When a small electron polaron in orthorhombic GeO (Pca2<sub>1</sub>, no. 29) is calculated with r²SCAN+rVV10 (remark: no self-trapped carrier was found), the E<sub>ST</sub> is 0.00 eV. When a self-trapped hole in SrTeO4 (Pbcn) is calculated with r²SCAN, the E<sub>ST</sub> is 1.05 eV, the trap level above the valence band edge is 2.58 eV and the lattice distortion energy is 1.53 eV. We ran r²SCAN on a self-trapped hole polaron in tetragonal Ag<sub>2</sub>AlBS<sub>4</sub> (I-4, no. 82) (remark: no self-trapped carrier was found) and found that its E<sub>ST</sub> is 0.00 eV. When a self-trapped hole in monoclinic ZrO2 (P21/c) is calculated with r²SCAN, the E<sub>ST</sub> is 0.36 eV, the trap level above the valence band edge is 1.11 eV, the lattice distortion energy is 0.75 eV and the hopping activation energy E<sub>a</sub> is 0.04 eV. When a self-trapped hole in CdInAsS (R3m) is calculated with r²SCAN+rVV10 (remark: no self-trapped carrier was found), the E<sub>ST</sub> is 0.00 eV. We ran r²SCAN on a small electron polaron in hexagonal KNbS<sub>2</sub> (P6<sub>3</sub>/mmc, no. 194) (remark: no self-trapped carrier was found) and found that its E<sub>ST</sub> is 0.00 eV. We ran r²SCAN on a self-trapped hole in Ba4PtTi2O10 (Cmce) and found that its E<sub>ST</sub> is 0.55 eV, its trap level above the valence band edge is 1.28 eV and its lattice distortion energy is 0.73 eV. We ran r²SCAN on a self-trapped hole polaron in monoclinic SrNb<sub>2</sub>O<sub>6</sub> and found that its E<sub>ST</sub> is 0.84 eV, its trap level above the valence band edge is 2.17 eV, its lattice distortion energy is 1.33 eV and its hopping activation energy E<sub>a</sub> is 0.43 eV. We ran r²SCAN on a small electron polaron in cristobalite-type BAsO<sub>4</sub> and found that its E<sub>ST</sub> is 1.21 eV, its energy level below the conduction band minimum is 3.31 eV, its lattice distortion energy is 2.10 eV and its hopping activation energy E<sub>a</sub> is 0.82 eV. When a self-trapped hole polaron in triclinic Sr<sub>2</sub>CrN<sub>3</sub> (P-1, no. 2) is calculated with r²SCAN, the E<sub>ST</sub> is 0.28 eV, the trap level above the valence band edge is 0.67 eV and the lattice distortion energy is 0.39 eV. When a self-trapped hole in MgZnSeS (R3m) is calculated with r²SCAN (remark: no self-trapped carrier was found), the E<sub>ST</sub> is 0.00 eV. When a small electron polaron in 2-MnP<sub>4</sub> is calculated with r²SCAN (remark: no self-trapped carrier was found), the E<sub>ST</sub> is 0.00 eV. We ran r²SCAN on a small electron polaron in monoclinic AuInS (P2<sub>1</sub>/c, no. 14) (remark: no self-trapped carrier was found) and found that its E<sub>ST</sub> is 0.00 eV. When a small electron polaron in monoclinic CaIn<sub>2</sub>F<sub>8</sub> (C2/m, no. 12) is calculated with r²SCAN, the E<sub>ST</sub> is 0.52 eV, the energy level below the conduction band minimum is 2.68 eV, the lattice distortion energy is 2.16 eV and the hopping activation energy E<sub>a</sub> is 0.52 eV. When a self-trapped hole polaron in hexagonal WMoS<sub>4</sub> (P-6m2, no. 187) is calculated with r²SCAN+rVV10 (remark: no self-trapped carrier was found), the E<sub>ST</sub> is 0.00 eV. When a small electron polaron in orthorhombic Sc<sub>2</sub>TeSe<sub>2</sub> (Immm, no. 71) is calculated with r²SCAN+rVV10 (remark: no self-trapped carrier was found), the E<sub>ST</sub> is 0.00 eV. We ran r²SCAN on a self-trapped hole polaron in monoclinic Na<sub>2</sub>MgSi<sub>5</sub>O<sub>12</sub> (P2/c, no. 13) and found that its E<sub>ST</sub> is 1.27 eV, its trap level above the valence band edge is 3.09 eV and its lattice distortion energy is 1.82 eV. We ran r²SCAN on a self-trapped electron in TiAs2O7 (C2/c) and found that its E<sub>ST</sub> is 0.45 eV, its energy level below the conduction band minimum is 1.19 eV, its lattice distortion energy is 0.74 eV and its hopping activation energy E<sub>a</sub> is 0.20 eV. When a small electron polaron in orthorhombic Sb<sub>4</sub>Se<sub>3</sub>S<sub>3</sub> (Pmc2<sub>1</sub>, no. 26) is calculated with r²SCAN+rVV10 (remark: no self-trapped carrier was found), the E<sub>ST</sub> is 0.00 eV. We ran r²SCAN on a self-trapped hole polaron in CoSb2-type RhP<sub>2</sub> (remark: no self-trapped carrier was found) and found that its E<sub>ST</sub> is 0.00 eV. We ran r²SCAN on a self-trapped hole polaron in orthorhombic Mg<sub>2</sub>CdS<sub>3</sub> (Fdd2, no. 43) and found that its E<sub>ST</sub> is 0.05 eV, its trap level above the valence band edge is 1.22 eV and its lattice distortion energy is 1.17 eV. We ran r²SCAN on a self-trapped hole polaron in rhombohedral CdGa<sub>4</sub>As<sub>4</sub>S (R3m, no. 160) (remark: no self-trapped carrier was found) and found that its E<sub>ST</sub> is 0.00 eV. We ran r²SCAN on a small electron polaron in tetragonal BaMgO<sub>2</sub> (P4/nmm, no. 129) (remark: no self-trapped carrier was found) and found that its E<sub>ST</sub> is 0.00 eV. We ran r²SCAN on a small electron polaron in dolomite-type MgSn(BO<sub>3</sub>)<sub>2</sub> and found that its E<sub>ST</sub> is 0.64 eV, its energy level below the conduction band minimum is 2.19 eV, its lattice distortion energy is 1.55 eV and its hopping activation energy E<sub>a</sub> is 0.53 eV. We ran r²SCAN+rVV10 on a self-trapped hole polaron in triclinic C<sub>16</sub>H<sub>15</sub>NO<sub>3</sub>S<sub>2</sub> (P-1, no. 2) and found that its E<sub>ST</sub> is 0.14 eV, its trap level above the valence band edge is 0.39 eV and its lattice distortion energy is 0.25 eV. When a small electron polaron in monoclinic Ca<sub>4</sub>Nb<sub>2</sub>O<sub>9</sub> (P2<sub>1</sub>/c, no. 14) is calculated with r²SCAN, the E<sub>ST</sub> is 0.40 eV, the energy level below the conduction band minimum is 1.21 eV, the lattice distortion energy is 0.81 eV and the hopping activation energy E<sub>a</sub> is 0.06 eV. When a small electron polaron in triclinic HfZrO<sub>4</sub> (P-1, no. 2) is calculated with r²SCAN, the E<sub>ST</sub> is 0.17 eV, the energy level below the conduction band minimum is 0.78 eV, the lattice distortion energy is 0.61 eV and the hopping activation energy E<sub>a</sub> is 0.08 eV. We ran r²SCAN on a self-trapped hole polaron in tetragonal Bi<sub>2</sub>MgO<sub>6</sub> (P4<sub>2</sub>/mnm, no. 136) (remark: no self-trapped carrier was found) and found that its E<sub>ST</sub> is 0.00 eV. We ran r²SCAN on a self-trapped hole in BaV2TeO8 (P21/c) and found that its E<sub>ST</sub> is 0.61 eV, its trap level above the valence band edge is 1.61 eV, its lattice distortion energy is 1.00 eV and its hopping activation energy E<sub>a</sub> is 0.61 eV. We ran r²SCAN+rVV10 on a small electron polaron in orthorhombic ZnMoTeO<sub>6</sub> (P2<sub>1</sub>2<sub>1</sub>2, no. 18) and found that its E<sub>ST</sub> is 0.55 eV, its energy level below the conduction band minimum is 1.52 eV, its lattice distortion energy is 0.97 eV and its hopping activation energy E<sub>a</sub> is 0.28 eV. We ran r²SCAN on a self-trapped electron in beta-PtO2 (Pnnm) (remark: no self-trapped carrier was found) and found that its E<sub>ST</sub> is 0.00 eV. We ran r²SCAN+rVV10 on a self-trapped hole polaron in tetragonal Ba<sub>2</sub>TeSe<sub>2</sub> (I4/mmm, no. 139) (remark: no self-trapped carrier was found) and found that its E<sub>ST</sub> is 0.00 eV.